Relaxed structures from a DFT study of these cases:
- Mo(CO)6 adsorbed on a full inhibitor layer of butanal (bound by butanal → C4H7O* + ½ H2; 5.6 per nm²) on bare TiN(100)
- the reaction Mo(CO)6 → Mo(CO)5* + CO* at a full inhibitor layer of butanal (bound by butanal → C4H7O* + ½ H2; 5.6 per nm²) on bare TiN(100)
- the reaction [C4H7O]* + Mo(CO)6 → [C4H7O]Mo(CO)5* + CO at a full inhibitor layer of butanal (bound by butanal → C4H7O* + ½ H2; 5.6 per nm²) on bare TiN(100)
- Mo(CO)6 adsorbed on a full inhibitor layer of butanal (bound by butanal → C4H7O* + ½ H2; 5.6 per nm²), less one molecule per cell, on bare TiN(100)
- the reaction Mo(CO)6 → Mo(CO)5* + CO* at a full inhibitor layer of butanal (bound by butanal → C4H7O* + ½ H2; 5.6 per nm²), less one molecule per cell, on bare TiN(100)
- the reaction [C4H7O]* + Mo(CO)6 → [C4H7O]Mo(CO)5* + CO at a full inhibitor layer of butanal (bound by butanal → C4H7O* + ½ H2; 5.6 per nm²), less one molecule per cell, on bare TiN(100)

They can include metastable forms and reference structures, such as a clean host or a free molecule. Learned potentials proposed many of the starting structures, and made any amorphous part.

A slab (C46H70MoN80O16Ti80), relaxed in r2SCAN+rVV10 with the first 80 atoms held:
293
Lattice="13.3585 0 0 0 13.3585 0 0 0 32.5" pbc="T T F"
N 0 0 6
N 6.679 0 6
Ti 4.676 0.668 6
Ti 11.355 0.668 6
N 2.672 1.336 6
N 9.351 1.336 6
Ti 0.668 2.004 6
Ti 7.347 2.004 6
N 5.343 2.672 6
N 12.023 2.672 6
Ti 3.34 3.34 6
Ti 10.019 3.34 6
N 1.336 4.008 6
N 8.015 4.008 6
Ti 6.011 4.676 6
Ti 12.691 4.676 6
N 4.008 5.343 6
N 10.687 5.343 6
Ti 2.004 6.011 6
Ti 8.683 6.011 6
N 0 6.679 6
N 6.679 6.679 6
Ti 4.676 7.347 6
Ti 11.355 7.347 6
N 2.672 8.015 6
N 9.351 8.015 6
Ti 0.668 8.683 6
Ti 7.347 8.683 6
N 5.343 9.351 6
N 12.023 9.351 6
Ti 3.34 10.019 6
Ti 10.019 10.019 6
N 1.336 10.687 6
N 8.015 10.687 6
Ti 6.011 11.355 6
Ti 12.691 11.355 6
N 4.008 12.023 6
N 10.687 12.023 6
Ti 2.004 12.691 6
Ti 8.683 12.691 6
Ti 0 0 8.112
Ti 6.679 0 8.112
N 4.676 0.668 8.112
N 11.355 0.668 8.112
Ti 2.672 1.336 8.112
Ti 9.351 1.336 8.112
N 0.668 2.004 8.112
N 7.347 2.004 8.112
Ti 5.343 2.672 8.112
Ti 12.023 2.672 8.112
N 3.34 3.34 8.112
N 10.019 3.34 8.112
Ti 1.336 4.008 8.112
Ti 8.015 4.008 8.112
N 6.011 4.676 8.112
N 12.691 4.676 8.112
Ti 4.008 5.343 8.112
Ti 10.687 5.343 8.112
N 2.004 6.011 8.112
N 8.683 6.011 8.112
Ti 0 6.679 8.112
Ti 6.679 6.679 8.112
N 4.676 7.347 8.112
N 11.355 7.347 8.112
Ti 2.672 8.015 8.112
Ti 9.351 8.015 8.112
N 0.668 8.683 8.112
N 7.347 8.683 8.112
Ti 5.343 9.351 8.112
Ti 12.023 9.351 8.112
N 3.34 10.019 8.112
N 10.019 10.019 8.112
Ti 1.336 10.687 8.112
Ti 8.015 10.687 8.112
N 6.011 11.355 8.112
N 12.691 11.355 8.112
Ti 4.008 12.023 8.112
Ti 10.687 12.023 8.112
N 2.004 12.691 8.112
N 8.683 12.691 8.112
Ti 11.372 0.667 10.224
N 2.678 1.344 10.199
N 9.352 1.333 10.245
Ti 7.351 2.027 10.225
N 5.342 2.662 10.249
N 12.031 2.68 10.239
Ti 3.347 3.336 10.243
Ti 10.006 3.366 10.207
N 1.332 4.001 10.246
Ti 6.011 4.664 10.21
Ti 12.682 4.715 10.224
Ti 2.014 5.997 10.218
Ti 8.721 6.007 10.222
N 6.693 6.686 10.239
Ti 11.351 7.347 10.25
Ti 4.679 7.358 10.21
N 2.664 8.025 10.238
Ti 0.617 8.653 10.212
Ti 7.355 8.727 10.228
Ti 3.374 10.047 10.21
Ti 10.025 9.987 10.232
N 1.335 10.677 10.235
Ti 6.004 11.336 10.234
Ti 12.681 11.354 10.22
N 10.679 12.018 10.238
Ti 1.999 12.719 10.241
Ti 8.666 12.661 10.22
N 6.672 0.003 10.255
Ti 4.645 0.65 10.252
Ti 0.695 1.983 10.253
N 8.016 4.015 10.255
N 4.014 5.347 10.256
N 10.695 5.349 10.268
N 0.001 6.679 10.273
N 9.349 8.012 10.275
N 12.015 9.347 10.272
N 5.346 9.35 10.266
N 8.017 10.691 10.276
N 4.006 12.026 10.274
N 13.357 13.356 10.261
Ti 12.047 2.653 12.223
Ti 6.668 6.671 12.202
Ti 2.686 8.004 12.207
Ti 1.319 10.694 12.204
Ti 10.684 12.041 12.214
Ti 6.662 0.013 12.251
N 4.689 0.664 12.33
N 11.347 0.67 12.349
Ti 2.643 1.298 12.31
Ti 9.33 1.341 12.255
N 0.639 2.013 12.341
N 7.349 2.002 12.325
Ti 5.359 2.699 12.294
N 10.043 3.335 12.264
N 3.343 3.357 12.284
Ti 1.363 4.039 12.281
N 6.037 4.685 12.282
N 12.709 4.667 12.306
N 2.04 6.023 12.304
N 8.673 5.999 12.29
N 4.676 7.342 12.293
N 11.358 7.341 12.311
N 0.675 8.696 12.326
N 7.332 8.679 12.291
N 3.312 10.011 12.31
N 10.014 10.034 12.312
N 12.679 11.347 12.3
N 6.003 11.36 12.333
N 1.98 12.644 12.292
N 8.687 12.715 12.335
Ti 8.035 4.017 12.475
Ti 4.016 5.349 12.46
Ti 0.01 6.687 12.525
Ti 9.338 8.001 12.544
Ti 5.343 9.345 12.53
Ti 3.992 12 12.541
Ti 13.344 13.349 12.525
Ti 10.715 5.319 12.579
Ti 12.015 9.361 12.601
Ti 8.017 10.705 12.563
H 10.025 1.934 14.256
H 4.035 2.603 14.342
O 8.149 3.878 14.341
O 4.292 5.185 14.348
O 9.141 7.942 14.327
C 2.478 1.194 14.409
O 10.801 5.249 14.383
O 0.198 6.737 14.361
O 5.226 9.14 14.362
O 11.897 9.402 14.42
O 7.974 10.815 14.399
O 3.858 11.97 14.392
O 13.321 13.193 14.366
O 1.48 4.251 14.517
H 6.951 0.992 14.695
H 5.359 0.157 14.796
C 4.878 2.957 14.925
H 5.576 7.205 14.949
C 5.008 4.306 15.006
H 1.167 8.414 15.026
H 11.554 12.389 15.039
C 9.328 1.939 15.096
C 8.481 2.976 15.239
C 5.114 8.148 15.247
H 2.597 10.589 15.237
C 6.102 0.741 15.34
C 0.745 7.449 15.336
H 10.341 10.356 15.349
H 6.153 10.967 15.325
C 12.562 12.704 15.336
C 3.233 11.458 15.446
O 12.321 2.38 15.511
C 8.533 7.864 15.51
C 11.158 9.649 15.512
C 7.228 11.027 15.486
O 2.329 1.214 15.554
C 1.581 3.915 15.618
C 11.029 5.654 15.631
H 8.404 5.779 15.596
H 5.769 4.734 15.664
H 11.296 6.706 15.711
H 9.197 13.288 15.759
C 5.468 2.001 15.914
H 8.352 8.828 15.982
H 6.484 0.101 16.133
C 9.561 0.895 16.141
C 8.208 6.714 16.109
H 7.985 3.116 16.198
H 10.637 0.765 16.276
C 13.158 2.371 16.293
C 4.481 8.232 16.424
H 4.662 1.672 16.586
H 6.169 2.533 16.561
H 10.583 3.841 16.558
C 0.737 7.102 16.632
C 12.944 12.632 16.615
C 10.886 4.871 16.709
H 12.153 8.321 16.749
C 11.353 9.048 16.691
H 4.046 9.186 16.712
C 7.732 11.277 16.701
C 3.346 11.936 16.694
H 8.808 11.336 16.824
H 0.272 6.159 16.909
H 4.001 12.788 16.864
H 0.596 12.947 16.853
H 5.011 6.266 17.022
Mo 1.603 2.73 17.244
H 3.32 6.619 17.199
C 4.321 7.053 17.332
H 11.063 11.963 17.293
H 7.838 1.25 17.436
C 8.923 1.161 17.497
H 6.586 4.795 17.455
C 7.677 6.681 17.512
H 2.159 8.458 17.46
H 2.062 10.485 17.548
H 6.794 7.316 17.581
H 5.828 11.297 17.608
C 1.179 8.047 17.712
H 0.5 8.91 17.731
C 12.055 12.161 17.71
H 9.649 8.538 17.844
H 9.311 2.081 17.94
C 3.389 3.429 17.902
C 10.498 9.228 17.905
H 10.052 10.222 17.918
C 2.611 11.373 17.865
C 6.867 11.467 17.901
H 8.268 4.654 17.951
C 7.378 5.281 18.025
C 11.042 5.361 18.12
H 12.417 11.198 18.085
H 9.147 0.343 18.184
H 8.406 7.135 18.194
H 1.846 12.078 18.2
O 4.332 3.911 18.343
H 12.029 5.811 18.262
H 10.328 6.17 18.315
H 6.923 12.505 18.256
H 11.638 0.77 18.554
C 0.866 3.892 18.618
H 7.204 9.496 18.745
C 1.726 1.351 18.763
C 4.525 7.377 18.81
H 4.242 10.296 18.829
H 11.476 3.397 18.937
C 11.94 13.133 18.885
H 5.51 7.807 19
H 7.058 5.298 19.068
C 1.217 7.44 19.104
C 7.244 10.542 19.059
C 3.502 11.06 19.066
H 9.807 3.915 19.172
C 10.842 4.26 19.155
H 1.926 6.616 19.165
H 3.787 8.101 19.156
C 11.216 8.966 19.225
H 11.6 7.947 19.26
H 4.423 6.48 19.424
H 0.241 7.048 19.39
H 12.062 9.64 19.378
H 8.259 10.745 19.409
H 4.04 11.954 19.392
H 12.889 13.228 19.411
O 0.487 4.492 19.526
H 11.201 12.778 19.607
O 1.882 0.706 19.696
H 1.504 8.188 19.846
H 2.904 10.707 19.909
H 6.566 10.674 19.904
H 10.532 9.092 20.067
H 11.093 4.609 20.158

A slab (C46H70MoN80O16Ti80), relaxed in r2SCAN+rVV10 with the first 80 atoms held:
293
Lattice="13.3585 0 0 0 13.3585 0 0 0 32.5" pbc="T T F"
N 0 0 6
N 6.679 0 6
Ti 4.676 0.668 6
Ti 11.355 0.668 6
N 2.672 1.336 6
N 9.351 1.336 6
Ti 0.668 2.004 6
Ti 7.347 2.004 6
N 5.343 2.672 6
N 12.023 2.672 6
Ti 3.34 3.34 6
Ti 10.019 3.34 6
N 1.336 4.008 6
N 8.015 4.008 6
Ti 6.011 4.676 6
Ti 12.691 4.676 6
N 4.008 5.343 6
N 10.687 5.343 6
Ti 2.004 6.011 6
Ti 8.683 6.011 6
N 0 6.679 6
N 6.679 6.679 6
Ti 4.676 7.347 6
Ti 11.355 7.347 6
N 2.672 8.015 6
N 9.351 8.015 6
Ti 0.668 8.683 6
Ti 7.347 8.683 6
N 5.343 9.351 6
N 12.023 9.351 6
Ti 3.34 10.019 6
Ti 10.019 10.019 6
N 1.336 10.687 6
N 8.015 10.687 6
Ti 6.011 11.355 6
Ti 12.691 11.355 6
N 4.008 12.023 6
N 10.687 12.023 6
Ti 2.004 12.691 6
Ti 8.683 12.691 6
Ti 0 0 8.112
Ti 6.679 0 8.112
N 4.676 0.668 8.112
N 11.355 0.668 8.112
Ti 2.672 1.336 8.112
Ti 9.351 1.336 8.112
N 0.668 2.004 8.112
N 7.347 2.004 8.112
Ti 5.343 2.672 8.112
Ti 12.023 2.672 8.112
N 3.34 3.34 8.112
N 10.019 3.34 8.112
Ti 1.336 4.008 8.112
Ti 8.015 4.008 8.112
N 6.011 4.676 8.112
N 12.691 4.676 8.112
Ti 4.008 5.343 8.112
Ti 10.687 5.343 8.112
N 2.004 6.011 8.112
N 8.683 6.011 8.112
Ti 0 6.679 8.112
Ti 6.679 6.679 8.112
N 4.676 7.347 8.112
N 11.355 7.347 8.112
Ti 2.672 8.015 8.112
Ti 9.351 8.015 8.112
N 0.668 8.683 8.112
N 7.347 8.683 8.112
Ti 5.343 9.351 8.112
Ti 12.023 9.351 8.112
N 3.34 10.019 8.112
N 10.019 10.019 8.112
Ti 1.336 10.687 8.112
Ti 8.015 10.687 8.112
N 6.011 11.355 8.112
N 12.691 11.355 8.112
Ti 4.008 12.023 8.112
Ti 10.687 12.023 8.112
N 2.004 12.691 8.112
N 8.683 12.691 8.112
Ti 11.378 0.663 10.22
N 2.678 1.343 10.206
N 9.352 1.333 10.238
Ti 7.345 2.029 10.223
N 5.34 2.662 10.248
N 12.03 2.679 10.234
Ti 3.347 3.333 10.248
Ti 10.002 3.369 10.2
Ti 6.012 4.662 10.211
Ti 12.686 4.714 10.22
Ti 2.016 5.993 10.222
Ti 8.716 6.008 10.217
N 6.69 6.686 10.238
Ti 11.35 7.347 10.244
Ti 4.677 7.358 10.215
N 2.665 8.024 10.242
Ti 0.621 8.654 10.214
Ti 7.353 8.727 10.225
Ti 3.374 10.047 10.215
Ti 10.024 9.988 10.228
N 1.336 10.678 10.238
Ti 6.001 11.338 10.235
Ti 12.685 11.361 10.223
N 10.679 12.017 10.237
Ti 1.998 12.718 10.248
Ti 8.663 12.66 10.218
N 6.671 0.003 10.255
Ti 4.645 0.65 10.256
Ti 0.695 1.978 10.254
N 1.333 3.998 10.252
N 8.015 4.015 10.253
N 4.013 5.344 10.261
N 10.695 5.349 10.264
N 0.002 6.678 10.272
N 9.348 8.012 10.271
N 12.016 9.349 10.271
N 5.345 9.351 10.266
N 8.015 10.691 10.274
N 4.004 12.026 10.277
N 0 13.356 10.267
Ti 9.333 1.342 12.229
Ti 12.039 2.658 12.209
Ti 6.668 6.67 12.201
Ti 2.686 8.004 12.214
Ti 1.32 10.698 12.209
Ti 10.684 12.041 12.213
Ti 6.664 0.015 12.256
N 4.689 0.665 12.334
N 11.343 0.672 12.347
Ti 2.642 1.297 12.324
N 0.633 2.008 12.342
N 7.356 2.006 12.316
Ti 5.363 2.701 12.302
N 10.04 3.333 12.259
N 3.34 3.353 12.294
Ti 1.356 4.024 12.292
N 6.04 4.687 12.281
N 12.709 4.664 12.303
N 2.042 6.012 12.312
N 8.671 6.001 12.278
N 4.677 7.343 12.304
N 11.356 7.343 12.3
N 0.672 8.698 12.313
N 7.333 8.679 12.281
N 3.313 10.011 12.319
N 10.013 10.032 12.303
N 6.006 11.361 12.327
N 12.681 11.356 12.308
N 1.979 12.646 12.308
N 8.688 12.716 12.333
Ti 8.04 4.015 12.49
Ti 4.007 5.34 12.46
Ti 10.708 5.328 12.546
Ti 0.014 6.679 12.51
Ti 9.331 7.999 12.544
Ti 5.346 9.348 12.535
Ti 12.011 9.356 12.568
Ti 8.019 10.701 12.552
Ti 3.998 12.002 12.562
Ti 13.336 13.357 12.573
H 10.001 1.885 14.275
H 4.12 2.544 14.341
O 8.189 3.899 14.34
O 10.816 5.287 14.35
O 0.26 6.765 14.334
O 9.116 7.91 14.322
C 2.482 1.213 14.445
O 4.286 5.144 14.362
O 5.282 9.167 14.372
O 11.892 9.399 14.39
O 8.001 10.788 14.383
O 3.928 11.979 14.407
O 13.317 13.263 14.411
H 7.139 1.023 14.553
O 1.351 4.075 14.614
H 5.59 0.111 14.755
C 4.992 2.927 14.86
H 5.24 7.173 14.851
C 5.061 4.283 14.969
H 0.677 8.663 14.956
C 6.332 0.751 15.239
C 9.453 2.062 15.204
C 0.74 7.61 15.238
C 8.633 3.121 15.309
C 5.154 8.181 15.263
H 10.248 10.237 15.264
H 11.651 12.518 15.348
H 2.831 10.581 15.435
H 6.262 11.002 15.438
C 11.248 5.698 15.54
C 8.55 7.824 15.526
C 11.138 9.639 15.47
C 7.348 11.057 15.513
C 3.444 11.482 15.542
C 12.709 12.765 15.487
O 2.344 1.251 15.591
H 5.834 4.728 15.608
H 11.406 6.773 15.612
C 1.515 3.804 15.723
C 5.676 1.998 15.816
H 8.817 5.77 15.772
H 8.202 8.774 15.926
H 9.404 0.125 16.04
H 6.787 0.161 16.032
C 8.47 6.688 16.228
C 9.774 1.123 16.32
H 8.251 3.392 16.291
H 10.858 1.013 16.406
H 6.4 2.562 16.406
H 4.925 1.652 16.543
H 11.235 3.829 16.476
C 1.199 7.285 16.454
C 11.445 4.888 16.586
C 4.898 8.338 16.568
C 11.395 9.157 16.693
C 7.953 11.364 16.667
H 9.036 11.407 16.698
C 3.673 12.023 16.748
C 13.301 12.568 16.673
H 1.24 6.246 16.767
H 12.277 8.538 16.826
H 1 12.792 16.762
H 4.305 12.907 16.804
H 4.796 9.342 16.973
H 5.396 6.366 17.199
H 1.028 9.269 17.162
H 3.698 6.714 17.279
H 2.637 8.612 17.312
Mo 1.922 2.757 17.444
C 1.579 8.357 17.425
H 6.849 4.879 17.537
C 4.688 7.152 17.466
H 11.505 12.035 17.645
H 8.11 1.542 17.663
C 9.202 1.5 17.678
C 13.325 2.249 17.674
C 8.072 6.67 17.668
H 9.534 8.93 17.718
H 6.122 11.583 17.681
C 3.787 3.507 17.757
H 12.092 6.489 17.794
H 7.299 7.423 17.844
H 2.474 10.631 17.806
H 12.791 10.879 17.834
C 12.581 11.956 17.83
C 11.992 5.404 17.873
C 10.508 9.399 17.881
C 7.186 11.678 17.907
O 12.236 2.106 18
H 9.571 2.473 18.005
H 13.013 5.031 17.988
H 10.294 10.465 17.973
C 3.039 11.54 18.01
H 8.477 4.605 18.146
O 4.731 3.987 18.198
C 7.635 5.299 18.162
H 7.347 12.727 18.192
H 8.931 6.987 18.277
H 2.298 12.278 18.327
H 9.499 0.765 18.429
C 2.414 1.476 18.948
C 1.564 4.035 18.86
C 1.313 7.986 18.878
H 7.394 9.741 18.866
C 4.807 7.474 18.95
H 0.273 7.699 19.036
H 4.684 10.5 18.992
C 11.213 5.04 19.134
C 7.544 10.797 19.104
H 11.06 3.962 19.211
H 7.254 5.339 19.184
H 10.233 5.517 19.151
H 1.933 7.143 19.184
H 11.236 7.833 19.204
H 5.793 7.871 19.202
H 4.071 8.224 19.246
C 11.078 8.913 19.206
C 3.989 11.317 19.184
C 12.902 12.497 19.222
H 12.633 0.186 19.336
H 12.037 9.388 19.428
H 8.589 10.928 19.393
H 4.575 12.214 19.394
H 1.537 8.825 19.543
H 0.603 12.391 19.459
H 4.637 6.584 19.558
O 1.415 4.737 19.764
O 2.704 0.854 19.865
H 11.759 5.36 20.025
H 10.394 9.142 20.025
H 6.926 11.046 19.968
H 12.346 11.93 19.972
H 3.425 11.073 20.088

A slab (C40H70N80O10Ti80), relaxed in r2SCAN+rVV10 with the first 80 atoms held:
280
Lattice="13.3585 0 0 0 13.3585 0 0 0 27.5" pbc="T T F"
N 0 0 6
N 6.679 0 6
Ti 4.676 0.668 6
Ti 11.355 0.668 6
N 2.672 1.336 6
N 9.351 1.336 6
Ti 0.668 2.004 6
Ti 7.347 2.004 6
N 5.343 2.672 6
N 12.023 2.672 6
Ti 3.34 3.34 6
Ti 10.019 3.34 6
N 1.336 4.008 6
N 8.015 4.008 6
Ti 6.011 4.676 6
Ti 12.691 4.676 6
N 4.008 5.343 6
N 10.687 5.343 6
Ti 2.004 6.011 6
Ti 8.683 6.011 6
N 0 6.679 6
N 6.679 6.679 6
Ti 4.676 7.347 6
Ti 11.355 7.347 6
N 2.672 8.015 6
N 9.351 8.015 6
Ti 0.668 8.683 6
Ti 7.347 8.683 6
N 5.343 9.351 6
N 12.023 9.351 6
Ti 3.34 10.019 6
Ti 10.019 10.019 6
N 1.336 10.687 6
N 8.015 10.687 6
Ti 6.011 11.355 6
Ti 12.691 11.355 6
N 4.008 12.023 6
N 10.687 12.023 6
Ti 2.004 12.691 6
Ti 8.683 12.691 6
Ti 0 0 8.112
Ti 6.679 0 8.112
N 4.676 0.668 8.112
N 11.355 0.668 8.112
Ti 2.672 1.336 8.112
Ti 9.351 1.336 8.112
N 0.668 2.004 8.112
N 7.347 2.004 8.112
Ti 5.343 2.672 8.112
Ti 12.023 2.672 8.112
N 3.34 3.34 8.112
N 10.019 3.34 8.112
Ti 1.336 4.008 8.112
Ti 8.015 4.008 8.112
N 6.011 4.676 8.112
N 12.691 4.676 8.112
Ti 4.008 5.343 8.112
Ti 10.687 5.343 8.112
N 2.004 6.011 8.112
N 8.683 6.011 8.112
Ti 0 6.679 8.112
Ti 6.679 6.679 8.112
N 4.676 7.347 8.112
N 11.355 7.347 8.112
Ti 2.672 8.015 8.112
Ti 9.351 8.015 8.112
N 0.668 8.683 8.112
N 7.347 8.683 8.112
Ti 5.343 9.351 8.112
Ti 12.023 9.351 8.112
N 3.34 10.019 8.112
N 10.019 10.019 8.112
Ti 1.336 10.687 8.112
Ti 8.015 10.687 8.112
N 6.011 11.355 8.112
N 12.691 11.355 8.112
Ti 4.008 12.023 8.112
Ti 10.687 12.023 8.112
N 2.004 12.691 8.112
N 8.683 12.691 8.112
N 6.679 0.001 10.249
Ti 4.671 0.636 10.226
Ti 11.368 0.664 10.228
N 2.678 1.342 10.229
Ti 0.663 1.972 10.209
Ti 7.352 2.029 10.227
N 5.344 2.661 10.246
N 12.025 2.682 10.231
Ti 3.366 3.365 10.208
Ti 10.007 3.359 10.211
N 1.329 4.003 10.234
Ti 6.008 4.667 10.22
Ti 12.672 4.726 10.212
Ti 2.013 6.011 10.21
Ti 8.718 6.005 10.225
N 6.691 6.684 10.241
Ti 4.675 7.344 10.216
N 2.664 8.029 10.24
Ti 0.618 8.66 10.217
Ti 7.356 8.721 10.229
Ti 3.378 10.045 10.211
Ti 10.024 9.986 10.238
N 1.336 10.675 10.236
Ti 6.007 11.334 10.23
Ti 12.683 11.369 10.221
N 10.678 12.017 10.241
Ti 1.996 12.694 10.211
Ti 8.667 12.664 10.226
N 9.351 1.332 10.252
N 8.013 4.014 10.26
N 4.011 5.349 10.258
N 10.691 5.35 10.274
N -0.001 6.683 10.274
Ti 11.35 7.352 10.255
N 9.349 8.01 10.28
N 5.347 9.345 10.267
N 12.016 9.353 10.278
N 8.019 10.689 10.275
N 4.009 12.023 10.265
N 0 13.356 10.257
Ti 6.666 0.007 12.24
Ti 2.67 1.325 12.21
Ti 12.046 2.654 12.205
Ti 1.352 4.012 12.206
Ti 6.659 6.662 12.208
Ti 2.683 8.009 12.212
Ti 1.325 10.698 12.204
Ti 10.692 12.052 12.222
N 4.668 0.672 12.341
Ti 9.327 1.342 12.275
N 0.68 2.017 12.335
N 7.339 1.995 12.328
Ti 5.336 2.689 12.273
N 3.323 3.327 12.295
N 10.038 3.335 12.26
N 6.018 4.681 12.307
N 12.72 4.659 12.305
N 2.029 6.006 12.298
N 8.671 5.99 12.299
N 4.667 7.332 12.303
N 11.36 7.351 12.32
N 0.68 8.705 12.322
N 7.335 8.675 12.291
N 3.313 10.013 12.307
N 10.015 10.027 12.32
N 6.008 11.363 12.327
N 12.695 11.371 12.302
N 2 12.69 12.289
N 8.687 12.714 12.339
N 11.356 0.676 12.355
Ti 0.014 0.007 12.547
Ti 8.024 4.009 12.472
Ti 3.99 5.351 12.499
Ti 0.02 6.682 12.541
Ti 5.346 9.356 12.503
Ti 3.99 12.016 12.531
Ti 10.713 5.315 12.559
Ti 9.327 7.986 12.566
Ti 12.019 9.376 12.567
Ti 8.027 10.699 12.561
H 10.1 2.071 14.219
O 0.25 6.724 14.35
O 5.283 9.155 14.342
O 8.088 3.827 14.353
O 4.102 5.113 14.36
O 10.869 5.18 14.363
O 9.123 7.846 14.353
O 11.988 9.553 14.401
O 8.008 10.793 14.396
O 3.85 11.951 14.367
O 0.076 13.319 14.381
H 6.64 1.132 14.854
H 3.459 2.595 14.908
H 6.01 7.305 14.882
H 5.109 0.229 14.992
C 9.371 1.923 15.018
C 4.812 4.201 15.009
C 4.438 2.926 15.248
C 8.43 2.876 15.194
C 5.377 8.144 15.199
H 2.647 10.499 15.181
H 10.173 9.558 15.333
H 11.959 12.269 15.346
H 5.778 4.553 15.386
C 0.624 7.399 15.436
H 0.346 8.451 15.42
H 6.216 11.032 15.358
C 3.229 11.402 15.407
C 5.844 0.816 15.539
C 11.471 5.21 15.55
C 11.243 9.607 15.509
C 7.297 11.04 15.498
C 12.843 12.896 15.492
C 8.645 7.69 15.59
H 9.469 13.24 15.642
H 9.1 5.663 15.793
H 11.458 3.148 15.949
H 11.717 6.212 15.9
C 9.716 0.878 16.035
H 8.216 8.597 16.019
H 7.86 2.887 16.122
H 10.803 0.874 16.167
C 5.193 2.034 16.186
H 6.299 0.16 16.283
C 11.749 4.135 16.298
C 8.7 6.544 16.278
H 1.505 5.795 16.449
C 4.761 8.089 16.386
C 1.236 6.848 16.492
H 5.945 2.628 16.715
H 4.153 8.94 16.683
C 11.738 9.699 16.75
C 7.838 11.255 16.705
C 3.297 11.877 16.657
C 13.268 13.193 16.726
H 0.808 0.438 16.833
H 8.92 11.253 16.811
H 3.904 12.759 16.842
H 5.652 6.254 16.919
H 12.811 9.81 16.886
H 4.496 1.687 16.959
H 3.919 6.269 17.096
H 7.97 1.015 17.334
C 4.821 6.877 17.257
C 9.058 1.056 17.396
H 1.97 10.434 17.464
C 12.418 4.264 17.63
H 6.928 4.771 17.56
H 5.946 11.346 17.642
H 13.18 3.482 17.735
H 12.948 5.218 17.658
C 8.317 6.443 17.719
C 1.546 7.621 17.736
H 2.561 8.022 17.692
H 9.863 9.336 17.675
H 11.552 12.389 17.669
H 9.333 2.017 17.837
H 0.886 8.491 17.789
C 2.573 11.278 17.814
H 8.592 4.311 17.912
C 6.998 11.451 17.923
H 7.578 7.21 17.963
C 10.893 9.551 17.972
C 12.535 12.773 17.956
H 9.379 0.266 18.078
C 7.822 5.057 18.118
H 1.865 12.013 18.213
H 9.196 6.675 18.337
H 11.479 7.493 18.323
H 7.116 12.469 18.318
H 11.849 1.396 18.496
H 13.048 11.938 18.453
H 4.206 10.083 18.629
H 10.865 10.482 18.553
C 4.956 7.165 18.75
H 7.255 9.436 18.673
H 10.868 3.285 18.818
C 11.461 4.201 18.822
H 10.766 5.043 18.796
C 11.411 8.433 18.878
C 12.384 0.562 18.951
H 2.04 5.907 18.972
C 1.414 6.802 19.017
H 5.842 7.763 18.966
C 7.341 10.462 19.036
C 3.489 10.837 18.957
H 4.095 7.719 19.127
H 7.584 5.01 19.183
H 0.385 6.481 19.187
H 0.004 0.933 19.268
H 5.026 6.237 19.321
H 12.409 8.667 19.256
H 4.06 11.685 19.344
H 8.367 10.603 19.384
H 10.753 8.282 19.737
H 11.838 0.252 19.844
H 12.009 4.239 19.767
H 2.909 10.419 19.783
H 1.729 7.385 19.885
H 6.674 10.58 19.893
